Computed values

DFT-PBE run on TaScO4 [#65] finished: hole effective mass (harmonic mean over directions) = 2.113 m0, Hill-averaged shear modulus GH = 95.04 GPa, Young's modulus E in the Hill approximation = 244.5 GPa
SCAN run on HfZr2SiO8 [Cm], on the lattice of HfZr2TiO8 (remark: doubtful) finished: hole effective mass (harmonic mean over directions) = 7.993 m0
SCAN run on GeSi3 [Cm], +2% uniaxial strain along [001] finished: hole effective mass (harmonic mean over directions) = 0.269 m0
optB88-vdW run on trigonal Se [P3221] finished: hole effective mass (harmonic mean over directions) = 0.294 m0 [experimental value: hole mass = 1.4 m_e (trigonal, density-of-states)]
DFT (LDA) run on GeBiSbS4 [R3m] (remark: doubtful: the gap is so narrow that the bands may be inverted) finished: hole effective mass (harmonic mean over directions) = 0.256 m0
DFT-PBE run on rock-salt SrTe [#225], ε_biax = +1.6% in the (001) plane, all other strains zero finished: hole effective mass (harmonic mean over directions) = 0.354 m0, strain energy per atom = 5.688 meV atom⁻¹, average in-plane stress (σxx + σyy)/2 (tensile > 0) = 1.331 GPa
PBE+D3 run on Ga4SeS3 [P3m1] finished: hole effective mass (harmonic mean over directions) = 0.346 m0
DFT-PBEsol run on NbTaO5 [#11], -4.5% (001) biaxial strain (remark: doubtful) finished: hole effective mass (harmonic mean over directions) = 1.988 m0
DFT-PBEsol run on ZnSiS3 [Cc], +1.5% uniaxial strain along [001] (remark: doubtful) finished: hole effective mass (harmonic mean over directions) = 1.442 m0
DFT-r2SCAN run on Pb2ZrSnO6 [Pmm2], on the lattice of Pb2TiSnO6 finished: hole effective mass (harmonic mean over directions) = 0.565 m0
DFT-PBE run on PbCdSeTe [#156] finished: hole effective mass (harmonic mean over directions) = 0.429 m0
RPBE run on SnBi2PbO6 [#146], +2% (10-10) biaxial strain finished: hole effective mass (harmonic mean over directions) = 1.374 m0